{"compound": "cubic Mo", "space_group": "Im-3m", "system": "vacancy-assisted Ca migration, substituting for Mo, as a complex with a vacant Mo site", "method": "DFT (r2SCAN)", "QTAIM charge of Ca in the ground-state configuration [e]": 1.11, "Ca magnetic moment in the lowest-energy configuration [μB]": 0, "relaxation volume in the lowest-energy state [Å3]": 0.9, "d_min(Ca-Mo) in the lowest-energy configuration [Å]": 2.76}